Simulation summary

anatase TiO2 [I41/amd], Co on Ti's site, charge 0, spin 1/2, about C2v symmetry, nucleus: Ti with 6 O at 1.94 to 1.96 Å, 3.74 Å from the atom with the most spin, mean of 2 alike
functional: DD-PBE0 on HSE06 geometries
remark: not checked against measurements; a lower, rearranged state exists
e²qQ/h of ⁴⁷Ti: 10.5 MHz